Computed values

DFT-r2SCAN gives HfZrCo2Zn [Imm2] a d ln μ/d ln V of the magnetic moment μ of 2.43 and a bulk modulus B of 147 GPa.

r2SCAN+U gives CoRhF6 [C2] an avg. spin mag. moment per Co (own + induced) of 3 μ_B and an avg. spin mag. moment per Rh (own + induced) of 1 μ_B.

DFT-r2SCAN gives RbK2AgO2 [Pnnm] a K quadrupolar coupling magnitude of 6.90 MHz, a K NQR frequency ν_NQR (highest line) of 3.46 MHz, a zz component of the Ag electric-field-gradient tensor in its principal axis system of -26.0 ×10²¹ V/m², an electric field gradient asymmetry η at the silver nucleus of 0.06, a zz component of the O electric-field-gradient tensor in its principal axis system of 8.32 ×10²¹ V/m² and an electric field gradient asymmetry η at the oxygen nucleus of 0.28.

r2SCAN + spin-orbit coupling gives La2CuInSe4 [Cmcm] a spin splitting of the valence band of 0.00 meV, a linear-in-k valence-band spin-splitting parameter of 0.00 eV Å, a spin splitting ΔCB of 0.00 meV and a spin-splitting coefficient αCB of 0.00 eV Å.

DFT-r2SCAN gives K2Ac2RhO7 [R-3c] a mean atoms-in-molecules (AIM) basin volume for K of 18.2 Å³, a mean atoms-in-molecules (AIM) basin volume for Rh of 9.3 Å³, a mean atoms-in-molecules (AIM) basin volume for Ac of 20.8 Å³ and a mean atoms-in-molecules (AIM) basin volume for O of 14.2 Å³.

DFT-r2SCAN gives LaNi4Zn8 [I4/mmm] a Zn 3d orbital occupancy per atom of 10 and a mean energy of the filled zinc 3d states measured from the Fermi level of -7.46 eV.

DFT-HSE06 predicts that KCrAlH6 [P-6m2] has a calculated energy band gap of 1.3 eV.

r2SCAN + spin-orbit coupling predicts that C8H10N6O2 [P21/c] has a spin splitting of the valence band of 0.00 meV, a linear-in-k valence-band spin-splitting parameter of 0.00 eV Å, a spin splitting ΔCB of 0.00 meV and a spin-splitting coefficient αCB of 0.00 eV Å.

DFT-r2SCAN predicts that Na6PtGe2 [R-3m] has a mean atoms-in-molecules (AIM) basin volume for Na of 11.6 Å³, a mean atoms-in-molecules (AIM) basin volume for Pt of 41.5 Å³ and a mean atoms-in-molecules (AIM) basin volume for Ge of 52.7 Å³.

r2SCAN+rVV10 gives CsLi2BaBr5 [P4/mmm] a Li quadrupolar coupling magnitude of 0.011 MHz, a Li NQR frequency ν_NQR (highest line) of 0.006 MHz, a zz component of the Ba electric-field-gradient tensor in its principal axis system of -1.45 ×10²¹ V/m², an electric field gradient asymmetry η at the barium nucleus of 0.00, a Ba quadrupolar coupling magnitude of 8.29 MHz and a Ba NQR frequency ν_NQR (highest line) of 4.14 MHz.

DFT-r2SCAN predicts that Sr2GaAsN [P21/m] has an As quadrupolar coupling magnitude of 68.8 MHz, an As NQR frequency ν_NQR (highest line) of 35.7 MHz, a zz component of the N electric-field-gradient tensor in its principal axis system of 2.99 ×10²¹ V/m², an electric field gradient asymmetry η at the nitrogen nucleus of 0.59, a N quadrupolar coupling magnitude of 1.48 MHz and a N NQR frequency ν_NQR (highest line) of 1.33 MHz.

DFT-r2SCAN gives Na4MgGe2S6 [C2] a Ge quadrupolar coupling magnitude of 28.8 MHz and a Ge NQR frequency ν_NQR (highest line) of 4.79 MHz.

DFT-r2SCAN predicts that monoclinic SiP2O7 has a density of states effective mass for electrons of 0.52 m0, a 300 K effective density of conduction-band states NC of 9.5e+18 cm⁻³, an E_CB2 − E_CB1 of 0.56 eV, a mh* of 5.2 m0, a hole DOS effective mass of 8.1 m0 and a Nv at room temperature of 5.8e+20 cm⁻³.

r2SCAN+rVV10 shifted to the HSE06 gap predicts that Cs2KSn2Br7 [I4/mmm] has a calculated absorption onset relative to the band gap of 0.00 eV, a threshold energy for direct absorption of 10 per micrometer of 2.05 eV, a direct absorption coefficient at 589 nm of 11 per μm and a limiting efficiency of a 0.5-micrometre-thick solar cell based on the direct absorption spectrum of 33.4 %.

DFT-r2SCAN predicts that La6Ir2O [P21/c] has a mean atoms-in-molecules (AIM) basin volume for La of 27.9 Å³, a mean atoms-in-molecules (AIM) basin volume for Ir of 34.4 Å³ and a mean atoms-in-molecules (AIM) basin volume for O of 13.4 Å³.

r2SCAN+rVV10 gives AuRhTe4 [P2/m] a Te 5p orbital occupancy per atom of 4.1 and a mean energy of the filled tellurium 5p states measured from the Fermi level of -3.57 eV.